DFT results

## TaNi3, (0001) film, about 13 Å thick, with Cu for the outermost Ni
DFT (PBEsol) results
mean nearest-neighbor separation: 2.488 Å
thickness excluding van der Waals radii: 10.76 Å
substituent–host nearest-neighbor distance in the film: 2.540 Å

## CaCuAl (I4/mmm), (100) surface, 4.3 Å film
DFT (PBEsol) results
mean nearest-neighbor separation: 2.574 Å
film thickness (nucleus to nucleus): 2.265 Å
closest atom–atom distance: 2.358 Å

## MgSc2N (P63/mmc), (11-20) surface, 6.4 Å film
DFT (r2SCAN) results
mean nearest-neighbor separation: 2.323 Å
film thickness (nucleus to nucleus): 4.835 Å
closest atom–atom distance: 2.016 Å

## (11-20)-oriented Al4GaN2As3 surface (R3m), t_film = 7.3 Å
DFT (r2SCAN) results
mean nearest-neighbor separation: 2.119 Å
film thickness (nucleus to nucleus): 7.002 Å
closest atom–atom distance: 1.804 Å

## SnS2 (R-3m), 2D sheet, 2L
HSE06+D3 results
mean nearest-neighbor separation: 2.558 Å
thickness excluding van der Waals radii: 9.062 Å
avg. interlayer spacing: 6.157 Å

## KNa2P (Pmmn), (010) surface, 12.8 Å film
hybrid DFT (HSE06) results
mean nearest-neighbor separation: 3.008 Å
film thickness (nucleus to nucleus): 12.34 Å
closest atom–atom distance: 2.864 Å

## (010)-oriented W2Ta2C3Si surface (C2/m), t_film = 7.7 Å
DFT (PBEsol) results
mean nearest-neighbor separation: 2.090 Å
film thickness (nucleus to nucleus): 7.760 Å
closest atom–atom distance: 1.951 Å

## (010)-oriented CrCoP2 surface (P2_1/m), t_film = 9.2 Å
DFT (PBEsol) results
mean nearest-neighbor separation: 2.203 Å
film thickness (nucleus to nucleus): 7.796 Å
closest atom–atom distance: 2.086 Å

## Al4Ga2Ba, slab cut parallel to the (110) plane, ~9 Å thick, indexed on the ordered crystal's axes, outermost Ga replaced by In
DFT (PBEsol) results
mean nearest-neighbor separation: 2.739 Å
thickness excluding van der Waals radii: 8.243 Å
substituent–host nearest-neighbor distance in the film: 2.829 Å

## (001)-oriented ordered KTe0.5Se1.5 surface (P2_1/c), t_film = 6.3 Å
hybrid DFT (HSE06) results
mean nearest-neighbor separation: 2.750 Å
film thickness (nucleus to nucleus): 5.224 Å
closest atom–atom distance: 2.462 Å

## (0001)-oriented ZnCu2Mg4 surface (R-3m), t_film = 21.1 Å
DFT (r2SCAN) results
mean nearest-neighbor separation: 2.680 Å
film thickness (nucleus to nucleus): 19.57 Å
closest atom–atom distance: 2.641 Å

## (101)-oriented Sn4CuCo surface (P4/mmm), t_film = 14.4 Å
DFT (r2SCAN) results
mean nearest-neighbor separation: 2.657 Å
film thickness (nucleus to nucleus): 12.81 Å
closest atom–atom distance: 2.541 Å